DFT results

formula  symmetry  method  result
Ni2FeOF5  P-421m  r²SCAN+U  maximum altermagnetic splitting ΔE$_{max}$ 0.44 eV; mean altermagnetic band splitting 0.099 eV; energy of the lowest non-altermagnetic order relative to the lowest altermagnetic order 1.3 meV per magnetic atom
KTiF$_3$  I4/mcm  r²SCAN+rVV10  maximum altermagnetic splitting ΔE$_{max}$ 0.01 eV
Co$_3$MnF$_{12}$  C2/c  r²SCAN+U  maximum altermagnetic splitting ΔE$_{max}$ 0.45 eV; mean altermagnetic band splitting 0.166 eV; energy of the lowest non-altermagnetic order relative to the lowest altermagnetic order 9.4 meV per magnetic atom
Ni4Sb2O9  Cc  r²SCAN+U  maximum altermagnetic splitting ΔE$_{max}$ 0.18 eV; mean altermagnetic band splitting 0.031 eV; energy of the lowest non-altermagnetic order relative to the lowest altermagnetic order 2.0 meV per magnetic atom
Li$_3$MnAgBi$_2$  I2$_1$2$_1$2$_1$  r²SCAN+rVV10  maximum altermagnetic splitting ΔE$_{max}$ 0.28 eV; mean altermagnetic band splitting 0.057 eV; energy of the lowest non-altermagnetic order relative to the lowest altermagnetic order 13.1 meV per magnetic atom
orthorhombic Fe2RhCl6  #58  r²SCAN+rVV10  maximum altermagnetic splitting ΔE$_{max}$ 0.33 eV; mean altermagnetic band splitting 0.047 eV; energy of the lowest non-altermagnetic order relative to the lowest altermagnetic order 15.3 meV per magnetic atom
Mn$_2$FeOF$_5$  Pmn2$_1$  r²SCAN+U  maximum altermagnetic splitting ΔE$_{max}$ 0.02 eV; mean altermagnetic band splitting 0.002 eV; energy of the lowest non-altermagnetic order relative to the lowest altermagnetic order 3.5 meV per magnetic atom
Li$_2$MnBr$_4$  I4$_1$/amd  r²SCAN+U+rVV10  maximum altermagnetic splitting ΔE$_{max}$ 0.25 eV; mean altermagnetic band splitting 0.029 eV; energy of the lowest non-altermagnetic order relative to the lowest altermagnetic order 1.0 meV per magnetic atom
Mn$_2$O(AsO$_4$)  C2/c  r2SCAN  maximum altermagnetic splitting ΔE$_{max}$ 0.29 eV; mean altermagnetic band splitting 0.072 eV; energy of the lowest non-altermagnetic order relative to the lowest altermagnetic order 0.0 meV per magnetic atom
Mn$_2$FeCl$_6$  Pbcn  r²SCAN+U+rVV10  maximum altermagnetic splitting ΔE$_{max}$ 0.05 eV; mean altermagnetic band splitting 0.005 eV; energy of the lowest non-altermagnetic order relative to the lowest altermagnetic order 10.3 meV per magnetic atom
Li$_2$Mn$_2$OS$_2$  I4/mmm  r2SCAN  maximum altermagnetic splitting ΔE$_{max}$ 1.40 eV; mean altermagnetic band splitting 0.580 eV; energy of the lowest non-altermagnetic order relative to the lowest altermagnetic order 0.7 meV per magnetic atom
KCoF3  Pm-3m  r²SCAN+U  maximum altermagnetic splitting ΔE$_{max}$ 0.06 eV; mean altermagnetic band splitting 0.010 eV; energy of the lowest non-altermagnetic order relative to the lowest altermagnetic order 13.5 meV per magnetic atom
orthorhombic Ca$_3$Mn$_2$O$_7$  Cmc2$_1$  r²SCAN+U  maximum altermagnetic splitting ΔE$_{max}$ 0.12 eV; mean altermagnetic band splitting 0.015 eV; energy of the lowest non-altermagnetic order relative to the lowest altermagnetic order -0.1 meV per magnetic atom
MnBrCl  P2$_1$2$_1$2  r²SCAN+U+rVV10  maximum altermagnetic splitting ΔE$_{max}$ 0.35 eV; mean altermagnetic band splitting 0.065 eV; energy of the lowest non-altermagnetic order relative to the lowest altermagnetic order 7.2 meV per magnetic atom
LaCuO$_3$  Imma  r2SCAN  maximum altermagnetic splitting ΔE$_{max}$ 0.14 eV; mean altermagnetic band splitting 0.025 eV; energy of the lowest non-altermagnetic order relative to the lowest altermagnetic order 75.0 meV per magnetic atom
Ba$_3$Cu$_2$Mn$_4$S$_8$  C2/m  r2SCAN  maximum altermagnetic splitting ΔE$_{max}$ 0.27 eV; mean altermagnetic band splitting 0.035 eV; energy of the lowest non-altermagnetic order relative to the lowest altermagnetic order 1.3 meV per magnetic atom
NaNiF3  Cmcm  r²SCAN+U  maximum altermagnetic splitting ΔE$_{max}$ 0.06 eV; mean altermagnetic band splitting 0.006 eV; energy of the lowest non-altermagnetic order relative to the lowest altermagnetic order 0.0 meV per magnetic atom
AgFeS2  I-42d  r2SCAN  maximum altermagnetic splitting ΔE$_{max}$ 0.15 eV; energy of the lowest non-altermagnetic order relative to the lowest altermagnetic order 78.5 meV per magnetic atom
FeNbO$_4$  I4$_1$md  r²SCAN+U  maximum altermagnetic splitting ΔE$_{max}$ 0.61 eV; mean altermagnetic band splitting 0.102 eV; energy of the lowest non-altermagnetic order relative to the lowest altermagnetic order 28.0 meV per magnetic atom
Cr$_2$OBr$_2$  Fddd  r²SCAN+rVV10  maximum altermagnetic splitting ΔE$_{max}$ 0.25 eV; mean altermagnetic band splitting 0.034 eV; energy of the lowest non-altermagnetic order relative to the lowest altermagnetic order 62.3 meV per magnetic atom
SrCaMnP2  Cc  r2SCAN  maximum altermagnetic splitting ΔE$_{max}$ 0.24 eV; mean altermagnetic band splitting 0.035 eV; energy of the lowest non-altermagnetic order relative to the lowest altermagnetic order 31.0 meV per magnetic atom
KCoMnF7  C2/c  r²SCAN+U  maximum altermagnetic splitting ΔE$_{max}$ 0.45 eV; mean altermagnetic band splitting 0.153 eV; energy of the lowest non-altermagnetic order relative to the lowest altermagnetic order 1.8 meV per magnetic atom
KMnBr$_3$  Pnma  r²SCAN+U+rVV10  maximum altermagnetic splitting ΔE$_{max}$ 0.09 eV; mean altermagnetic band splitting 0.009 eV; energy of the lowest non-altermagnetic order relative to the lowest altermagnetic order 3.5 meV per magnetic atom
GdCrO$_3$  Pnma  r²SCAN+U  maximum altermagnetic splitting ΔE$_{max}$ 0.10 eV; mean altermagnetic band splitting 0.019 eV; energy of the lowest non-altermagnetic order relative to the lowest altermagnetic order 0.4 meV per magnetic atom
KCoO$_2$  P4$_1$2$_1$2  r²SCAN+U  maximum altermagnetic splitting ΔE$_{max}$ 0.34 eV; mean altermagnetic band splitting 0.028 eV; energy of the lowest non-altermagnetic order relative to the lowest altermagnetic order 51.6 meV per magnetic atom
pseudolyonsite (Cu$_3$V$_2$O$_8$)  -  r2SCAN  maximum altermagnetic splitting ΔE$_{max}$ 0.16 eV; mean altermagnetic band splitting 0.023 eV; energy of the lowest non-altermagnetic order relative to the lowest altermagnetic order 0.1 meV per magnetic atom
Fe(HF$_2$)F$_2$  Cc  r²SCAN+U  maximum altermagnetic splitting ΔE$_{max}$ 0.35 eV; mean altermagnetic band splitting 0.036 eV; energy of the lowest non-altermagnetic order relative to the lowest altermagnetic order 19.2 meV per magnetic atom
CrVCl$_4$  C2/c  r²SCAN+U+rVV10  maximum altermagnetic splitting ΔE$_{max}$ 0.15 eV; mean altermagnetic band splitting 0.025 eV; energy of the lowest non-altermagnetic order relative to the lowest altermagnetic order 5.4 meV per magnetic atom
LiMnBr3  P6322  r²SCAN+U+rVV10  maximum altermagnetic splitting ΔE$_{max}$ 0.31 eV; mean altermagnetic band splitting 0.038 eV; energy of the lowest non-altermagnetic order relative to the lowest altermagnetic order 6.4 meV per magnetic atom
AgF3  R-3c  r2SCAN  maximum altermagnetic splitting ΔE$_{max}$ 0.03 eV; energy of the lowest non-altermagnetic order relative to the lowest altermagnetic order 37.7 meV per magnetic atom
Ba$_4$Mn$_3$O$_{10}$  Cmce  r2SCAN  maximum altermagnetic splitting ΔE$_{max}$ 0.07 eV; mean altermagnetic band splitting 0.006 eV; energy of the lowest non-altermagnetic order relative to the lowest altermagnetic order 0.0 meV per magnetic atom
Ca2MnOsO6  P21/m  r2SCAN  maximum altermagnetic splitting ΔE$_{max}$ 0.12 eV; mean altermagnetic band splitting 0.018 eV; energy of the lowest non-altermagnetic order relative to the lowest altermagnetic order 13.0 meV per magnetic atom